Calculated properties

When germanium (100) surface, initially bare with p(2×2) buckled dimers, with 3.1 × 10¹⁴ Br atoms/cm² adsorbed (1.28 nm² cell) is calculated with r2SCAN+rVV10 (remark: from a provisional projection), the average back-bond ICOHP to Ge before surface modification (bonds that stay intact, surface Ge that receives 1 added Br) is -4.86 eV and the mean ICOHP of the intact Ge–Ge back bonds after modification, for surface Ge bonded to 1 added Br is -4.92 eV.